Computed values

## orthorhombic GeS in Pnma, +1.2% biaxial strain in the (100) plane
rev-vdW-DF2 results
distance from germanium to the furthest atom in its first coordination sphere: 2.478 Å
ε_zz (z normal to the (100) plane): -0.506 %

## carbon, 2D form, uniaxial ΔL/L_0 = +2.25% along the in-plane direction orthogonal to a shortest lattice vector
DFT (PBEsol) results
energy relative to the unstrained structure: 13.34 meV per atom
uniaxial stress (tension positive): 7.433 N/m

## Bi2Lu2AsCl in P3m1
r²SCAN+rVV10 results
mean atomic volume: 28.2 Å³ per atom

## AlCr2B2 MAB phase
DFT (PBEsol) results
mean atomic volume: 9.2 Å³ per atom